HISS predicts that a near-interface Ge dangling bond with three Ge back-bonds at GeO₂/Ge(111) (0.8 Å into the Ge from interface 2, Fermi level at the VBM of Ge, against H2 molecules) (remark: one site in one model; not checked against measurements) has a formation energy from the H-passivated site (charge +1) of 1.02 eV, a formation energy from the H-passivated site (charge 0) of 0.92 eV and a formation energy from the H-passivated site (charge -1) of 1.37 eV.